Calculated properties

formula  system  theory  remark  log10 of the site-normalized net reaction rate in s⁻¹ at 150 °C, with competing channels neglected  log10 of the site-normalized net reaction rate in s⁻¹ at 250 °C, with competing channels neglected  log10 of the site-normalized net reaction rate in s⁻¹ at 350 °C, with competing channels neglected
methylated amorphous SiO2 (a model of SiOCH), with 2.8 Si-CH3 and 1.4 OH per nm²  reaction O-H* + Ru(dmpd)2 → O-Ru(dmpd)* + Hdmpd (Ru(dmpd)2 = bis(2,4-dimethylpentadienyl)ruthenium) at a full inhibitor layer of acetic acid (bound by AcOH + OH* → C2H3O2* + H2O; 0.7 per nm²), 1.45 nm² cell, gas at 10 Pa  transition-state theory on ωB97M-V//r2SCAN+rVV10  not checked against measurements; a higher saddle may lie on the way; from a constrained structure, not a true saddle; one patch of a glass that a learned potential made; the slab may have a lower form; the true top may be higher; with estimated vibrations  -24.2  -19.7  -16.6